Computed values

BeGa2Te4 (I-4, tetragonal); r²SCANh, of the electrons alone, at long wavelengths; n_max − n_min: 0.001; real part of the refractive index: 2.884
CsPrP4O12 (P2_1/c, monoclinic); r²SCAN0, of the electrons alone, at long wavelengths; n_max − n_min: 0.015; real part of the refractive index: 1.579
CaAs2O6 (P-31m, trigonal); PBE0, of the electrons alone, at long wavelengths; n_max − n_min: 0.160; real part of the refractive index: 1.785; vs measured: refractive index 1.635 (at 589 nm, greatest principal value)
SiNCl (Pca2_1, orthorhombic); r²SCAN, of the electrons alone, at long wavelengths; n_max − n_min: 0.021; real part of the refractive index: 1.712
Ba(IO3)2 (C2/c, monoclinic); r²SCANh, of the electrons alone, at long wavelengths; n_max − n_min: 0.153; real part of the refractive index: 1.768
CoAl3O6 (R3); r²SCAN, of the electrons alone, at long wavelengths; n_max − n_min: 0.003; real part of the refractive index: 2.036
Bi24Nb2O41 (P222, orthorhombic); r²SCAN, of the electrons alone, at long wavelengths; n_max − n_min: 0.049; real part of the refractive index: 2.358
β-Li3TaO4 (C2/c); HSE06, of the electrons alone, at long wavelengths; n_max − n_min: 0.094; real part of the refractive index: 1.855
Cs3AlO3 (P21/c); r²SCAN0, of the electrons alone, at long wavelengths; n_max − n_min: 0.030; real part of the refractive index: 1.695
GaTiF6 (P-1); HSE06, on the structure from r²SCAN+U, of the electrons alone, at long wavelengths; n_max − n_min: 0.016; real part of the refractive index: 1.494
Ba4Ga2O7 (P2_1/c, monoclinic); HSE06, of the electrons alone, at long wavelengths; n_max − n_min: 0.009; real part of the refractive index: 1.856
thortveitite-type Ca2As2O7; PBE0, of the electrons alone, at long wavelengths; n_max − n_min: 0.034; real part of the refractive index: 1.657
Na2AlSn(PO4)3 (Cc, monoclinic); PBE0, of the electrons alone, at long wavelengths; n_max − n_min: 0.014; real part of the refractive index: 1.578
Zn2TiON2 (Cmc21); r²SCAN, of the electrons alone, at long wavelengths; n_max − n_min: 0.282; real part of the refractive index: 2.422
spinel ZnGa2O4 (Fd-3m, cubic); r²SCANh, of the electrons alone, at long wavelengths; n_max − n_min: 0.000; real part of the refractive index: 1.915; vs measured: refractive index 1.948 (spinel, single crystal, at 600 nm, ellipsometry)
magnesite (MgCO3) (R-3c); r²SCAN, of the electrons alone, at long wavelengths; n_max − n_min: 0.177; real part of the refractive index: 1.632; vs measured: size of the birefringence 0.191 (magnesite, at 589 nm, uniaxial negative), refractive index 1.65 (magnesite, orientation-averaged, visible, relative to air)